According to PBE, SnSiC₂ (110) (#122) (t_film = 6.7 Å) has a mean distance to the nearest neighbour of 1.914 Å, a distance between the film's outermost nuclei of 5.465 Å and a shortest distance between two atoms of 1.801 Å.
According to PBE+D3(BJ), a sheet of CuI (P3m1) (1 layer) has a mean distance to the nearest neighbour of 2.606 Å, a height between the outermost atoms of 3.884 Å and a lattice constant a of 4.097 Å.
According to PBEsol, Ga₃PAs₂ (010) (#44) (t_film = 17.8 Å) has a mean distance to the nearest neighbour of 2.384 Å, a distance between the film's outermost nuclei of 16.27 Å and a shortest distance between two atoms of 2.328 Å.
At the PBE level, Ge₂STe (010) (#8) (t_film = 6.0 Å) shows a mean distance to the nearest neighbour of 2.508 Å, a distance between the film's outermost nuclei of 4.191 Å and a shortest distance between two atoms of 2.226 Å.
According to PBE, β-Sn₃N₄ (0001) (t_film = 5.2 Å) has a mean distance to the nearest neighbour of 2.029 Å, a distance between the film's outermost nuclei of 4.710 Å and a shortest distance between two atoms of 1.963 Å.
At the LDA level, Re₂B (101) (#140) (t_film = 7.0 Å) shows a mean distance to the nearest neighbour of 2.237 Å, a distance between the film's outermost nuclei of 5.472 Å and a shortest distance between two atoms of 2.191 Å.
At the PBE level, the (100) surface of LaCuOS (P4/nmm) (8.0 Å film) shows a mean distance to the nearest neighbour of 2.276 Å, a distance between the film's outermost nuclei of 6.183 Å and a shortest distance between two atoms of 2.252 Å.
According to PBEsol, Ru₂Y₅ (001) (#15) (t_film = 3.6 Å) has a mean distance to the nearest neighbour of 2.646 Å, a distance between the film's outermost nuclei of 3.275 Å and a shortest distance between two atoms of 2.588 Å.
At the PBEsol level, C54 TiSi₂ (010) (t_film = 10.2 Å) shows a mean distance to the nearest neighbour of 2.502 Å, a distance between the film's outermost nuclei of 9.238 Å and a shortest distance between two atoms of 2.479 Å.
According to LDA, rock salt HfC (001) (#225) (t_film = 11.4 Å) has a mean distance to the nearest neighbour of 2.246 Å, a distance between the film's outermost nuclei of 9.155 Å and a shortest distance between two atoms of 2.194 Å.
At the PBEsol level, WTi₂Ge₆ (001) (#21) (t_film = 6.7 Å) shows a mean distance to the nearest neighbour of 2.634 Å, a distance between the film's outermost nuclei of 4.635 Å and a shortest distance between two atoms of 2.579 Å.
According to PBE+D3(BJ), a sheet of ε-InSe (P-6m2) (1 layer) has a mean distance to the nearest neighbour of 2.663 Å, a height between the outermost atoms of 5.390 Å and a lattice constant a of 4.027 Å.
According to PBE, MoWN (110) (#10) (t_film = 7.4 Å) has a mean distance to the nearest neighbour of 2.100 Å, a distance between the film's outermost nuclei of 5.686 Å and a shortest distance between two atoms of 2.051 Å.
At the PBE level, NiMoSi (110) (#216) (t_film = 9.9 Å) shows a mean distance to the nearest neighbour of 2.377 Å, a distance between the film's outermost nuclei of 7.971 Å and a shortest distance between two atoms of 2.322 Å.
At the PBEsol level, Si₂N₂O (110) (#36) (t_film = 14.1 Å) shows a mean distance to the nearest neighbour of 1.661 Å, a distance between the film's outermost nuclei of 12.53 Å and a shortest distance between two atoms of 1.608 Å.
At the PBEsol level, PbSiGe₂ (112̄0) (#160) (t_film = 8.3 Å) shows a mean distance to the nearest neighbour of 2.489 Å, a distance between the film's outermost nuclei of 7.574 Å and a shortest distance between two atoms of 2.407 Å.
At the PBEsol level, the (11-20) surface of InGaAsSb (R3m) (4.3 Å film) shows a mean distance to the nearest neighbour of 2.522 Å, a distance between the film's outermost nuclei of 3.145 Å and a shortest distance between two atoms of 2.404 Å.
At the PBEsol level, the (11-20) surface of 6R-CaSi2 (R-3m) (3.9 Å film) shows a mean distance to the nearest neighbour of 2.499 Å, a distance between the film's outermost nuclei of 2.114 Å and a shortest distance between two atoms of 2.274 Å.
At the PBE+D3(BJ) level, a sheet of 10H-PbI2 (P3m1) (2 layers) shows a mean distance to the nearest neighbour of 3.242 Å, a height between the outermost atoms of 10.80 Å and a mean spacing of the layers of 7.002 Å.
According to PBE, BaCO₃ (112̄0) (#160) (t_film = 8.1 Å) has a mean distance to the nearest neighbour of 1.587 Å, a distance between the film's outermost nuclei of 6.661 Å and a shortest distance between two atoms of 1.290 Å.
At the PBEsol level, the (101) surface of CuBi2 (I4/mcm) (11.0 Å film) shows a mean distance to the nearest neighbour of 2.729 Å, a distance between the film's outermost nuclei of 9.190 Å and a shortest distance between two atoms of 2.578 Å.
According to r2SCAN, NbTiGeSi₃ (100) (#5) (t_film = 4.2 Å) has a mean distance to the nearest neighbour of 2.562 Å, a distance between the film's outermost nuclei of 2.931 Å and a shortest distance between two atoms of 2.549 Å.
At the PBE level, NbSiAs (100) (#129) (t_film = 10.5 Å) shows a mean distance to the nearest neighbour of 2.587 Å, a distance between the film's outermost nuclei of 8.748 Å and a shortest distance between two atoms of 2.447 Å.
According to PBE+D3(BJ), a sheet of PtHfSSe₃ (#6) (2 ML) has a mean distance to the nearest neighbour of 2.501 Å, a height between the outermost atoms of 9.093 Å and a mean spacing of the layers of 5.803 Å.